First-principles data

[r²SCAN+rVV10] RbCeTeCl2 [Cmcm]: magnetic moment per atom = 0.00 μB per atom
[r²SCAN+U] Ba2YFe3O8 [P4/mmm]: magnetic moment per atom = 0.00 μB per atom
[r2SCAN] CsAg2P6O18 [C2/m]: magnetic moment per atom = 0.04 μB per atom
[r2SCAN] Ti2V2Mo [C2/m]: magnetic moment per atom = 0.00 μB per atom
[r2SCAN] MnPt6Sn [P4/mmm]: magnetic moment per atom = 0.63 μB per atom
[r2SCAN] Zr3Mn2 [C2/c]: magnetic moment per atom = 0.95 μB per atom
[r2SCAN] Mn4AuSiC2 [P-6m2]: magnetic moment per atom = 0.00 μB per atom
[r²SCAN+U] sarcopside-type Ni3(PO4)2: magnetic moment per atom = 0.15 μB per atom